Calculated properties

PET-MAD-S 1.6 (machine-learned potential) predicts that TiNiGe (P-62m) (+0.8% biaxial strain in the (10-10) plane) has a volume per atom of 14 Å^3/atom.

HSE predicts that Cs₂NiF₅ (#123) has a bulk modulus B of 23 GPa.

PET-OMat-S (machine-learned potential) gives PdCoAuIn (#47) (remark: without LO-TO splitting) an ω_max(Γ) of 190 cm-1.

GGA-PBEsol predicts that infinite-layer SrCuO2 (P4/mmm) (at 4 GPa) has a DOS within ~0.2 eV of E_F of 0.174 states/eV per atom and an average band velocity magnitude at E_F of 6.826 10⁵ m/s.

GGA-PBEsol gives NbCo₃Si₅ (#119) a computed energy gap of 0.0 eV.

GGA-PBEsol gives Bi2CN2O2 (P-3m1) a hole effective mass m_h* harmonically averaged over directions of 0.976 mₑ.

r²SCAN gives PbGeSeO₆ (#149) a formation energy per atom of -1.2 eV per atom.

HSE predicts that Ga2Bi2S5 (P-3m1) (remark: doubtful) has a computed energy gap of 0.3 eV.

HSE predicts that MgZrZn (P4/nmm) has a formation energy per atom of -0.1 eV per atom.

LDA gives NaHTe (#11) (remark: without LO-TO splitting) an ω_max(Γ) of 1932 cm-1.

r²SCAN predicts that NaNCO (#160) has a CBM effective mass of 0.63 mₑ.

GGA-PBEsol gives Pu₂Ni (#189) (remark: not the ground state) a DOS within ~0.2 eV of E_F of 3.807 states/eV per atom, a spin polarization near E_F of 74.75 % and a maximum local spin moment of 4.946 μ_B.

MACE-MPA-0 (machine-learned potential) gives Fe3InSn2 (P6/mmm) (remark: not the ground state) a volume per atom of 18 Å^3/atom.

HSE predicts that Cs₂Ge₂Se₅ (#14) has a mean radius of the first coordination shell around the cesium site of 3.796 angstrom.

HSE predicts that Fe₂Au₅Si (#55) (remark: not the ground state; doubtful: it includes the strain energy of another functional's geometry) has a formation energy per atom of 0.1 eV per atom.

MACE-MPA-0 (machine-learned potential) gives ordered In₀.₇₅Ga₀.₂₅P₀.₇₅Sb₀.₂₅ (#38) an isotropic shear modulus μ (Hill approximation) of 26.81 GPa, an E_Hill of 70.33 GPa, a polycrystalline Poisson's ratio ν (Hill average) of 0.311, a theoretical Vickers hardness (H_v, empirical model) of 4.049 GPa, a longitudinal acoustic velocity (polycrystalline average) of 4.520 km/s and a transverse acoustic velocity v_T in polycrystalline form of 2.366 km/s.

GGA-PBEsol gives A15 Cr₃Ir (pressurized to 15 GPa) a DOS within ~0.2 eV of E_F of 1.370 states/eV per atom.

LC-ωPBE gives SnSc₂Se₂Te₂ (#5) (ordered, space group Imm2) a computed energy gap of 4.3 eV.

HSE predicts that CrPt₂Al (#123) has a DOS within ~0.4 eV of E_F of 0.217 states/eV per atom and a maximum local spin moment of 3.771 μ_B.

optPBE-vdW predicts that CoSeS (#31) (ferromagnetic (110) planes stacked antiferromagnetically) has a magnetic moment of 0.0 Bohr magnetons per atom.

GGA-PBEsol predicts that Na₂HgSiSSe₃ (#8) (in the Ag₂HgSiSSe₃ lattice) has an onset of the high-absorption region (α ≥ 10/μm) of 1.933 eV, a reflectivity R(λ = 589 nm) of 29.38 %, a 589 nm refractive index of 3.175, a 589 nm extinction coefficient of 0.744, a 193 nm refractive index of 2.285 and a 193 nm extinction coefficient of 1.547.

SCAN gives CdNi₃O₄ (#223) a DOS within ~0.4 eV of E_F of 0.269 states/eV per atom.

GGA-PBEsol predicts that CrAu2 (I4/mmm) (-1.2% uniaxial strain along [001]) has a stress along the uniaxial loading direction (positive for tension) of -2.002 GPa.

TASK gives BaCuSeF (P4/nmm) a CBM effective mass of 0.40 mₑ.

r²SCAN+D3(BJ) gives C₅H₈Cl₈V₂O₅ (#14) a density of 2.111 g cm⁻³, an average distance from each atom to its closest neighbor of 1.519 angstrom, an a-axis length of 8.729 angstrom, a cell length b of 14.66 angstrom, a c of 13.53 angstrom and a conventional unit cell angle β of 104.2 deg.

HSE gives Sc2In2Al3N7 (Cm) (-2.4% uniaxial strain along [010]) a computed direct band gap of 3.505 eV.

r²SCAN gives δ-molybdenum mononitride (#186) (pressurized to 20 GPa) an a-axis length of 5.631 angstrom, a c of 5.583 angstrom, a density of 9.528 g cm⁻³, an average distance from each atom to its closest neighbor of 2.118 angstrom, a minimum first-shell distance around Mo of 2.105 angstrom and a maximum first-shell Mo–neighbour separation r_max of 2.181 angstrom. In the lab, MoN (hexagonal, P63mc) at ambient pressure shows a = 5.725, c = 5.608 Å (superstructure cell with doubled axes). In the lab, MoN (phase not stated) at ambient pressure shows a density of 9180 kg/m³.

HSE predicts that InAl₅P₂As₄ (#156) (under biaxial strain of -1% in the (0001) plane) has a computed direct band gap of 2.059 eV, a median energy of optical excitations of 5.444 eV, a total energy per atom referenced to zero strain of 2.692 meV per atom and a mean in-plane stress (negative in compression) of -1.709 GPa.

GGA-PBEsol gives Co6SnTeSe (I4mm) (spins ferromagnetic) a formation energy per atom of 0.0 eV per atom.

HSE gives Sn₂Se (#194) a volume per atom of 26 Å^3/atom.

PBEsol+DMFT predicts that Ag₂Li₂TiS₄ (#5) has a long-time d-shell moment in the paramagnet (maximum over sites) of 0.041 μ_B and a max. d-shell μ_inst of 1.514 μ_B.

r²SCAN predicts that BaFePdP₂ (#22) has a magnetic moment of 0.0 Bohr magnetons per atom.